{"formula": "gaseous LaH(tBu)2", "case": "name: bis(tert-butyl)hydridolanthanum", "xc": "r2SCAN-D4//ωB97X-D3(BJ)", "remark": "not checked against measurements", "vertical ionization energy [eV]": 6.56, "adiabatic ionization energy [eV]": 5.90, "vertical electron affinity [eV]": 0.45, "adiabatic electron affinity (the anion is rearranged) [eV]": 0.63, "anion vertical detachment energy (the anion is rearranged) [eV]": 0.69}
{"formula": "CoSi2 (cobalt disilicide)", "sg": "Fm-3m, #225", "case": "P hopping between interstitial positions, ground state P on a Co site with the Co atom pushed out, 1 bar P2, dilute limit, no compound formation", "xc": "RPBE + harmonic transition-state theory on rescaled r2SCAN geometries and vibrations", "remark": "not checked against measurements; reaching this path from the most stable site may cost more", "log10 of the permeability in atoms/(m s) (100 °C)": -21.7, "log10 of the permeability in atoms/(m s) (400 °C)": -4.0, "log10 of the permeability in atoms/(m s) (800 °C)": 4.3}
{"formula": "aqueous cleavage of the Si-H bond of Si(OH)3-H by F⁻ with NH4⁺", "case": "1 M pre-complexed etchant, +3 explicit H2O, associative route", "xc": "DLPNO-CCSD(T)/CBS//B3LYP-D4 plus ωB97M-V/SMD solvation", "remark": "this method missed its lab check", "Gibbs energy of the reactant complex relative to the separated reactants (25 °C) [kJ/mol]": 17.0, "Gibbs energy of the first transition state relative to the separated reactants (Si-F forms, 25 °C) [kJ/mol]": 38.0, "Gibbs energy of the intermediate relative to the separated reactants (adduct, 25 °C) [kJ/mol]": 28.7, "Gibbs energy of the second transition state relative to the separated reactants (Si-H breaks and H transfer, 25 °C) [kJ/mol]": 80.1, "Gibbs energy of the product complex relative to the separated reactants (25 °C) [kJ/mol]": -68.1}
{"formula": "bare wurtzite ZnO(10-10)", "case": "reaction AlCl3 → AlCl2* + Cl* (dissociative adsorption), cell area 1.34 nm²", "xc": "r2SCAN+rVV10", "change in the cell's outward dipole (with the products adsorbed, from the surface before the step) [e Å]": -0.22}